Compound & Symmetry & Case & Method & Remark & Result & experimental value \\
\hline
Ge4N4OS & Cm & -3% biaxial strain in the (001) plane & DFT-LDA & doubtful & hole mass (harmonic mean over directions) 2.041 m_e & - \\
trigonal Zn8S5Se3 & P3m1 & - & WC & - & hole mass (harmonic mean over directions) 0.411 m_e & - \\
orthorhombic SnGeO2 & Cmc21 & - & MS2 & - & hole mass (harmonic mean over directions) 0.948 m_e & - \\
cubic Al4AsSb3 & P-43m & - & GGA-PBEsol & - & hole mass (harmonic mean over directions) 0.176 m_e; shear modulus (Hill average) 31.01 GPa; Young's modulus (Hill average) 78.84 GPa; elastic constant C11 86.09 GPa; elastic constant C12 43.06 GPa & - \\
Hf2ZrTiO8 & P-42m & - & GGA-PBE & doubtful & hole mass (harmonic mean over directions) 2.442 m_e & - \\
rhombohedral AlBi2FeO6 & R3 & - & GGA-PBE & doubtful & hole mass (harmonic mean over directions) 5.545 m_e & - \\
monoclinic TaVO5 & P21/m & +3.6% (001) biaxial strain & PBE+D3(BJ) & doubtful & hole mass (harmonic mean over directions) 2.094 m_e & - \\
BiSbSe3 & R3m & - & r2SCAN+rVV10 & - & hole mass (harmonic mean over directions) 0.236 m_e & - \\
orthorhombic sodium tellurate(IV) & Pma2 & - & RPBE & - & hole mass (harmonic mean over directions) 1.905 m_e & - \\
Pb2SeTe & Pm & +1.5% biaxial strain in the (010) plane & r2SCAN meta-GGA & - & hole mass (harmonic mean over directions) 0.183 m_e; mean in-plane stress, positive in tension 0.875 GPa & - \\
K2NiF4-type Rb2MgF4 & I4/mmm & - & GGA-PBEsol & doubtful & hole mass (harmonic mean over directions) 4.016 m_e & - \\
monoclinic SnGe3S2Se2 & Pm & ε_[010] = +1.2%, uniaxial & GGA-PBEsol & - & hole mass (harmonic mean over directions) 0.445 m_e & - \\
trigonal CdSnSTe & P3m1 & - & r2SCAN meta-GGA & - & hole mass (harmonic mean over directions) 0.384 m_e & - \\
zinc-blende SiGe & - & +1.5% (001) biaxial strain & WC & doubtful: the gap is so narrow that the bands may be inverted & hole mass (harmonic mean over directions) 0.104 m_e & - \\
trigonal Cd4Zn2SSe5 & P3m1 & - & LAK & - & hole mass (harmonic mean over directions) 0.426 m_e & - \\
hexagonal SnSiO4 & P-6m2 & - & r2SCAN+D3(BJ) & doubtful & hole mass (harmonic mean over directions) 5.255 m_e & - \\
Na3LiZn2S4 & Imm2 & +2.4% uniaxial strain along [100] & GGA-PBEsol & doubtful & hole mass (harmonic mean over directions) 0.559 m_e & - \\
In3AlGaP5 & Cm & - & GGA-PBEsol & - & hole mass (harmonic mean over directions) 0.193 m_e & - \\
monoclinic Mo4S6SeTe & Pm & - & PBE+D3(BJ) & - & hole mass (harmonic mean over directions) 0.876 m_e & - \\
monoclinic Cu4ClI3 & Cm & under 0.5 GPa pressure & GGA-PBEsol & - & hole mass (harmonic mean over directions) 0.469 m_e & - \\
2H-carborundum & - & -0.75% (0001) biaxial strain & DFT-LDA & - & hole mass (harmonic mean over directions) 0.754 m_e; energy relative to the unstrained cell 2.265 meV/atom; mean in-plane stress, positive in tension -4.807 GPa & unstrained SiC (phase not stated): hole mass 1 m_e (mean value) \\
tetragonal Ga4Al2P3Sb3 & P-4m2 & ε_[110] = +2.4%, uniaxial & GLLB-SC & - & hole mass (harmonic mean over directions) 0.135 m_e & - \\
tetragonal NaScHf2O6 & I-42m & - & GGA-PBEsol & - & hole mass (harmonic mean over directions) 1.196 m_e & - \\
orthorhombic CuBiS2 & Pnma & ε_[100] = -3%, uniaxial & GGA-PBE & - & hole mass (harmonic mean over directions) 1.361 m_e; energy relative to the unstrained cell 4.492 meV/atom; uniaxial stress, positive in tension -2.055 GPa & - \\